First-principles data

Ge2SnSiO8 (Immm) / MS2 (remark: doubtful: it includes the strain energy of another functional's geometry) / excess enthalpy over a mechanical mixture of Cmmm GeSiO$_4$ and Cmmm GeSnO$_4$ 37.14 meV per atom